Simulation summary

[PBE0-D3(BJ)//ωB97X-D3(BJ)] gas-phase dissociative ionization e⁻ + CrO2(OEt)2 → CrO(OEt)2 + O⁺ + 2 e⁻ (remark: not checked against measurements; the double hybrid and the other functionals disagree): thermochemical threshold energy at 0 K = 18.02 eV
[r2SCAN meta-GGA] tetragonal (P42/nmc) phase of HfO2 doped with Er on 6.25% of cation sites, with 1.56% of the O sites vacant for charge compensation, coherent with the (111) plane of the polar phase at -2% biaxial strain, in its own most stable orientation, one SQS supercell (Hf30Er2O63) (remark: the same calculation in r2SCAN+rVV10 missed its lab check; the tetragonal cell is distorted, and is tetragonal only on average): energy relative to the polar Pca21 film = 19.0 meV per formula unit
[HISS] C-type scandium(III) oxide, N dopant on an O site, net spin moment: 1 μB for charge +2, 0 μB for charge +1 (remark: such values missed their lab check): vertical emission energy if radiative (electron capture at charge +2) = 2.80 eV, vertical photoionization energy (electron release from charge +1) = 5.64 eV, vertical emission energy if radiative (hole capture at charge +1) = 1.02 eV, vertical photoionization energy (hole release from charge +2) = 3.85 eV
[HSE06 ΔSCF on r2SCAN geometries] amorphous Ga-Zn-O with Ga:Zn = 5:1, Zn atom (neighbours O at 2.02, 2.03, 2.04, 2.07 and 2.16 Å; nearest metal Ga at 2.92 Å), undefected host, quenched structure no. 7 (remark: not checked against measurements; a learned potential made the glass): core-level Zn 2p binding-energy shift (relative to its element's mean in the defect-free film) = 0.00 eV
[HSE06 on r2SCAN geometries] amorphous In-Zn oxide (In:Zn = 1:3), O atom (bonded to 4 Zn; 2.70 Å from the defect) at interstitial H (charge +1; as a hydroxyl; nearest metals Zn at 2.4 Å, Zn at 2.5 Å, Zn at 2.7 Å, In at 2.8 Å and Zn at 3.0 Å) (remark: such values missed their lab check; a learned potential made the glass; the sign means little, as η is near 1): quadrupole coupling C_Q of ¹⁷O = -1.46 MHz
[r2SCAN+rVV10] amorphous TiSi2O6, reaction Si-O + H2O → Si-OH + H-O of one molecule with one Si-O bond, at one 1.61 Å bond picked as typical, with the attacked Si bonded to 4 O, and the leaving O to 2 Si at an angle of 134° to the bond (remark: barely checked against measurements; a learned potential made the glass; other bonds change too; probably about 0.2 eV too low, to judge by coupled cluster on molecules; the search is unsure in glasses with a metal; includes the molecule's move from another atom, where it may react more easily; the attacked bond doesn't fully break): activation barrier (from the molecule's lowest state beside the bond) = 2.14 eV
[RPBE//r2SCAN+rVV10] bare bixbyite Y2O3(111), etch step *OH + *OH → *O + H2O(g) (H2O forming from OH and a neighbouring OH; once the site has reacted with 2 HBr), 1.94 nm² cell (remark: not checked against measurements; the initial surface may have a lower form; the saddle may be that of another motion): activation barrier = 1.94 eV, reverse barrier (from the adsorbed products) = 0.06 eV
[r2SCAN with semicore states] amorphous In-Zn-O with In:Zn = 1:1, O atom (bonded to 3 In and 1 Zn at 1.97 to 2.32 Å), undefected host, quenched structure no. 6 (remark: such values missed their lab check; a learned potential made the glass): quadrupole coupling C_Q of ¹⁷O = 2.47 MHz